[r2SCAN with hybrid band edges] a-Ti₀.₇Nb₀.₃O₂.₁₅/4H-SiC interface (remark: a learned potential made the glass; this method failed a lab check: barrier for electrons): conduction-edge offset (barrier for electrons) = -0.351 eV
[r2SCAN+rVV10 with HSE06 band edges] Y(0001)–monolayer WSSe (S side down) interface (remark: this method failed a lab check: a barrier's change between two contacts, against spectra): Ec − EF at the interface = 0.581 eV, EF − Ev at the interface = 1.35 eV
[r2SCAN+rVV10] cubic VH₂(111)/hexagonal AlN(10-10) (remark: this method failed a lab check: work of separation): work of separation (WoS) = 2.25 J/m2
[r2SCAN+rVV10] I41/amd YSi2(001) on R-3m RbTmO2(0001): minimum distance across the interface d_min = 3.47 Å, interface dipole = 3.13 eV
[r2SCAN+rVV10] cubic YPt₃(110)/fcc Cu(110), coincidence cell 3: work of separation (WoS) = 3.81 J/m2, minimum distance across the interface d_min = 2.34 Å, Φ(YPt₃) − Φ(Cu) = 0.301 eV
[DFT-r2SCAN] CuIn3P2S2 (space group P-4m2): shear modulus = 30 GPa, elastic modulus (E) = 79 GPa
[DFT-r2SCAN] amorphous Sm0.7Zn0.3O1.35 on 4H-SiC (remark: a learned potential made the glass): density of the dielectric = 6.73 g/cm3, high-frequency dielectric constant of the insulator = 3.97
[r2SCAN+rVV10 with HSE06 band edges] rhombohedral CaSnF₆(01-12)/cubic GaAs(110) stack: VBM of CaSnF₆ relative to GaAs = -6.44 eV, CBM of CaSnF₆ relative to GaAs = 0.229 eV
[r2SCAN+rVV10 with HSE06 band edges] I4/mmm Ba2ZnN2(001) on P4mm BaTiO3(100), fit 4: VBM of Ba₂ZnN₂ relative to BaTiO₃ = 2.85 eV, CBM of Ba₂ZnN₂ relative to BaTiO₃ = 0.750 eV
[r2SCAN+rVV10] α-cesium fluorosulfite: calculated band gap = 4.93 eV
[r2SCAN+rVV10 with HSE06 band edges] face-centered cubic Pt(111) on a rhombohedral InBO₃(10-14) substrate (remark: this method failed a lab check: a barrier's change between two metals on one substrate): Ec − EF at the interface = 2.07 eV, EF − Ev at the interface = 2.69 eV
[r2SCAN+rVV10] tetragonal TiAl(101)/cubic ZrO₂(111): minimum distance across the interface d_min = 1.86 Å, interface dipole = 0.797 eV
[r2SCAN+rVV10] α-Ti₂Se(100)/cubic Mo₃Si(110): work of separation (WoS) = 4.01 J/m2, minimum distance across the interface d_min = 2.44 Å, Φ(Ti₂Se) − Φ(Mo₃Si) = -0.102 eV
[r2SCAN+rVV10 with HSE06 band edges] cubic TaC(100) on a tetragonal CuAlS₂(101) substrate (remark: this method failed a lab check: a barrier's change between two metals on one substrate): Ec − EF at the interface = 1.15 eV, EF − Ev at the interface = 1.99 eV
[r2SCAN+rVV10] cubic TiCoSb(110)/rhombohedral B(11-20): work of separation (WoS) = 2.63 J/m2, minimum distance across the interface d_min = 1.98 Å, interface dipole = -0.0933 eV
[r2SCAN+rVV10 with HSE06 band edges] tetragonal Rb₂CaH₄(001)/cubic ErNiSb(100) stack (remark: 4f levels left out): VBM of Rb₂CaH₄ relative to ErNiSb = -3.50 eV, CBM of Rb₂CaH₄ relative to ErNiSb = 0.529 eV